HfPtS2Se2 (space group P-3m1) by DFT-r2SCAN → computed widest band gap in the vicinity of the Fermi level 0.669 eV, computed gap between the highest occupied and lowest unoccupied levels 0.669 eV